Task: estimate the r2SCAN+rVV10 result for a stack of α-In2Se3-type Ga2Se3 (fourfold side down), α-In2Se3-type Ga2Se3 (fourfold side up) and α-In2Se3-type Ga2Se3 (fourfold side down) (bottom to top) in AbBcA BaCcB CaAbC stacking (stacking notation starts at the bottom, capitals mark anions) (remark: not checked against measurements).
Answer: lattice parameter fixed to that of the isolated monolayer 3.776 Å, magnitude of the electrostatic potential step across a lone α-In2Se3-type Ga2Se3 layer on this lattice 1.285 V, binding energy per interface between layers 16.19 meV Å⁻², Δφ (electrostatic potential in vacuum, above minus below) -1262.9 mV and out-of-plane 2D polarization (positive upward) -11.182 pC/m

Q: What does rev-vdW-DF2 give for multilayer MoS2 (N = 5) with layer sequence AbA BcB AbA CaC AcA (stacking notation starts at the bottom, capitals mark anions) (remark: not checked against measurements)?
A: The lattice parameter fixed to that of the isolated monolayer is 3.163 Å, the binding energy per interface between layers is 22.69 meV Å⁻², the Δφ (electrostatic potential in vacuum, above minus below) is 63.0 mV and the out-of-plane 2D polarization (positive upward) is 0.558 pC/m.